Task: estimate the HSE06 on r2SCAN geometries result for substitutional Sn on the Si site at the interstitial-type Frank partial dislocation in Si [Fd-3m] (Burgers vector 1/3⟨111⟩, line along ⟨110⟩, fault plane (111), core structure: 5/7 ring, with every atom fourfold, one defect per 15.4 Å of line) (remark: the same calculation in r2SCAN missed its lab check).
Answer: binding energy to the dislocation (positive if they attract, charge 0) 0.69 eV